{"compound": "gas-phase reaction Ti(OiPr)4 → Ti(OH)(OiPr)3 + propene", "method": "PBE0-D3(BJ)", "remark": "not checked against measurements", "reaction enthalpy at 298 K [kJ/mol]": 81.7, "ΔS_rxn at 298 K and 1 bar [J/(mol K)]": 190}
{"compound": "SiO2(101) (α-cristobalite, single SiOH: 4.9 nm⁻²)", "system": "Hf atom (bonded to 4 O, and to O of the surface) of intact adsorbed Hf(OiPr)4, at a coverage of 0.61/nm²", "method": "r²SCAN ΔSCF on r²SCAN+rVV10 geometries", "remark": "its lab check passed, but had no case like this; its calibration, in a metal, may not carry over; at best metastable, as a reacted form is lower; less sure for a transition metal in a compound", "BE(Hf 4f7/2) relative to E_vac of the surface prior to adsorption (single-line experimental calibration) [eV]": 21.31}
{"compound": "Co substituting for Ru at the Σ3 (112)[1-10] symmetric tilt grain boundary in RuAl with the CsCl structure", "system": "areal solute density 1/0.87 nm⁻²", "method": "RPBE", "remark": "not checked against measurements", "impurity segregation energy at the most favourable site with respect to a substitutional lattice site in bulk RuAl (negative = exothermic) [eV]": -0.01}
{"compound": "anatase TiO2", "system": "Fe on the Ti site, most stable geometry for each charge state", "method": "DD-r²SCAN", "remark": "the supercell may bias an open shell's anisotropy; not checked against measurements", "rate of change of the formation energy with equibiaxial tensile strain in (001), charge -1, Fermi level at the top of the valence band [meV/%]": -61, "linear coefficient of E_f(ε) for uniaxial stress in the [100] direction, ε > 0 in tension, charge state -1, εF at the VBM [meV/%]": -24}
{"compound": "the gas-phase abstraction Ir(MeCp)(chd) + NH2 → Ir(cyclo[CH2CHCHCHCHCH])(MeCp) + NH3", "system": "chd: 1,3-cyclohexadiene", "method": "PW6B95-D3(BJ)//ωB97X-D3(BJ)", "remark": "the same calculation in ωB97M-V missed its lab check on transition metals' reaction enthalpies", "enthalpy of reaction at 298 K [kJ/mol]": -78.4}
{"compound": "H at an interstitial site in amorphous In-Ga-Zn oxide (In:Ga:Zn = 1:1:2 at. ratio)", "system": "per-site values, averaged", "method": "HSE06", "remark": "a learned potential made the glass; not checked against measurements", "lowest single-hop barrier, charge +1, proton hopping to another O [eV]": 0.72}
{"compound": "O vacancy with 2 added F atoms near the monoclinic HfO2(001)/amorphous SiO2 interface", "system": "located in the monoclinic-phase HfO2, 0.2 Å off interface #1", "method": "HISS", "remark": "one site in one model; shallow levels aren't counted; includes a wider rearrangement of the stack", "favored charge state at EF = EV of monoclinic HfO2 [e]": 0.00, "charge state of lowest formation energy, Fermi level at the CBM of monoclinic HfO2 [e]": -2}
{"compound": "the reaction NH3* + O* → NH2* + OH* on Al/Co-terminated CoAl(110)", "method": "harmonic transition-state theory on RPBE//rev-vdW-DF2", "remark": "a lower minimum lies just before the saddle", "common logarithm of the rate constant of the forward reaction in s⁻¹ per site, at 200 °C and unit coverages": 3.0, "common logarithm of the rate constant of the forward reaction in s⁻¹ per site, at 300 °C and unit coverages": 4.6, "common logarithm of the rate constant of the forward reaction in s⁻¹ per site, at 400 °C and unit coverages": 5.8}
{"compound": "gallium nitride GaN", "system": "Bi on the Ga site, Δμi = 0 for all elements, relative to the elemental phases", "method": "r²SCAN with HSE06 band edges", "remark": "not checked against measurements", "formation energy with the Fermi level at midgap [eV]": 4.70, "equilibrium charge state for a mid-gap Fermi level [e]": 1}
{"compound": "the reaction Al(CH3)3* → Al(CH3)2* + CH3* on Al-terminated θ-CuAl2(001) precovered with 2.2 acac per nm²", "system": "1.83 nm² cell, acac: acetylacetonate", "method": "RPBE//rev-vdW-DF2", "remark": "the layer has a lower arrangement that the search missed; the layer rearranges into a higher form than its reference, and a lower one may exist; the barrier may be too low, as DFT didn't follow the whole path; getting through the layer probably has a higher barrier; the reactant is unbound in this method, so this means little", "reaction barrier measured from the adsorbed reactant [eV]": 1.52}
{"compound": "neutral Cu atom interacting with a second neutral Cu atom in vacuum", "system": "lowest-energy electronic solution found, head-on encounter, energy as ECM", "method": "scalar-relativistic ωB97M-V", "remark": "not checked against measurements", "distance of closest approach r0 at E = 1000 eV [Å]": 0.537, "distance of closest approach r0 at E = 3000 eV [Å]": 0.3832}
{"compound": "polar orthorhombic (Pca21) ZrO2 with Y on 12.5% of the cation sites and W on 6.25% of the cation sites", "system": "stress-free, one quasi-random Zr26Y4W2O64 cell", "method": "r²SCAN+rVV10", "effective coordination number around O": 3.2, "mean bond distance of O to its bonded neighbours [Å]": 2.128}
{"compound": "low-density a-InGaZnO4 (ρ = 4.75 g/cm³)", "system": "Ga atom (bonded to 4 O; 3.39 Å from the defect) at an O vacancy holding one H (charge +1; as H on metal; the missing O was bonded to 1 In and 2 Ga; nearest metals In at 2.0 Å, Ga at 2.7 Å, Ga at 2.9 Å, Zn at 3.2 Å and Zn at 3.3 Å)", "method": "LAK on r²SCAN geometries", "remark": "such values missed their lab check; a learned potential made the glass; includes a lasting rearrangement of the glass", "C_Q(⁷¹Ga) [MHz]": -14.2}
{"compound": "otherwise H-terminated Si(110)", "system": "band of the twist of SiH2 bonded to Ge and Si (mixed with the rock of SiH3 bonded to Si; one mode per cell) at the reacting site after the step Si2H6(g) → Si2H5* + H* (at two bonded surface atoms (bare Ge and bare Ge)), 1.3 nm² surface cell", "method": "PBEsol", "remark": "the product may have lower forms", "ω_harm [1/cm]": 661}
{"compound": "clean TiC(100)", "system": "butanethiol adsorbed, surface cell area 1.21 nm²", "method": "transition-state theory on optB88-vdW//r²SCAN+rVV10", "remark": "not checked against measurements", "Arrhenius E_des for intact molecular desorption at 250 °C [eV]": 0.97, "common logarithm of k_des in s⁻¹ for the molecularly adsorbed species leaving intact at 150 °C": 5.9, "common logarithm of k_des in s⁻¹ for the molecularly adsorbed species leaving intact at 250 °C": 8.1, "common logarithm of k_des in s⁻¹ for the molecularly adsorbed species leaving intact at 350 °C": 9.6, "common logarithm of k_des in s⁻¹ for the molecularly adsorbed species leaving intact at 450 °C": 10.7}
{"compound": "bimolecular gas-phase addition step H2 + MoO2Cl2 → MoH(O)(OH)Cl2", "method": "transition-state theory with Eckart tunneling on r²SCAN-D4//ωB97X-D3(BJ)", "remark": "not checked against measurements; may be far slower at low pressure", "decadic logarithm of the reaction rate constant in cm³ per molecule per second at 100 °C in the high-pressure limit": -34.3, "decadic logarithm of the reaction rate constant in cm³ per molecule per second at 200 °C in the high-pressure limit": -29.9, "decadic logarithm of the reaction rate constant in cm³ per molecule per second at 300 °C in the high-pressure limit": -26.8, "decadic logarithm of the reaction rate constant in cm³ per molecule per second at 400 °C in the high-pressure limit": -24.6}